LDA predicts that the (11-20) surface of Mg8LaSb6 (R-3) (8.1 Å film) has a workfunction of 4.2 eV.
SCAN+rVV10 gives a (110) slab of RuRh₃ (P4/mmm, tetragonal) (film thickness 7.5 Å) a workfunction of 5.2 eV.